diamond cubic Si (Fd-3m), Cl on Si's site, charge +2, spin 1/2, about C2v symmetry, nucleus: Si with 3 Si at 2.33 to 2.35 Å and 1 Cl at 2.47 Å, 4.42 Å from the atom with the most spin, mean of 2 alike
functional: HSE06
remark: the isotropic part lacks core polarization
smallest-magnitude principal value of the ²⁹Si hyperfine tensor: -2.50 MHz
intermediate-magnitude principal value of the ²⁹Si hyperfine tensor: -2.54 MHz
silicon-29 hyperfine interaction along the principal axis of strongest coupling: -26.5 MHz